{"formula": "RuO2", "sg": "P42/mnm", "case": "N trapped at a vacancy of Ru", "xc": "r²SCAN+rVV10 on rescaled r²SCAN geometries", "remark": "not checked against measurements; run without spin, though r2SCAN would give the crystal moments", "log10 of the vacancy-to-host-atom ratio at which half of the nitrogen is trapped at 100 °C": -37.1, "log10 of the vacancy-to-host-atom ratio at which half of the nitrogen is trapped at 400 °C": -20.4, "log10 of the vacancy-to-host-atom ratio at which half of the nitrogen is trapped at 800 °C": -12.7}
{"formula": "hexagonal titanium diboride (TiB2)", "sg": "P6/mmm", "case": "N trapped at a vacancy of B", "xc": "DFT-r2SCAN", "remark": "not checked against measurements", "log10 of the vacancy-to-host-atom ratio at which half of the nitrogen is trapped at 100 °C": -66.5, "log10 of the vacancy-to-host-atom ratio at which half of the nitrogen is trapped at 400 °C": -36.8, "log10 of the vacancy-to-host-atom ratio at which half of the nitrogen is trapped at 800 °C": -23.0}
{"formula": "hexagonal Ti2AlC", "sg": "P6_3/mmc", "case": "N trapped at a vacancy of C", "xc": "RPBE on rescaled r²SCAN geometries", "remark": "not checked against measurements", "log10 of the vacancy-to-host-atom ratio at which half of the nitrogen is trapped at 100 °C": -50.7, "log10 of the vacancy-to-host-atom ratio at which half of the nitrogen is trapped at 400 °C": -28.3, "log10 of the vacancy-to-host-atom ratio at which half of the nitrogen is trapped at 800 °C": -18.0}
{"formula": "tetragonal niobium trialuminide (NbAl3)", "sg": "I4/mmm", "case": "N trapped at a vacancy of Nb", "xc": "PBEsol on rescaled r²SCAN geometries", "remark": "not checked against measurements", "log10 of the vacancy-to-host-atom ratio at which half of the nitrogen is trapped at 100 °C": -17.0, "log10 of the vacancy-to-host-atom ratio at which half of the nitrogen is trapped at 400 °C": -9.7, "log10 of the vacancy-to-host-atom ratio at which half of the nitrogen is trapped at 800 °C": -6.4}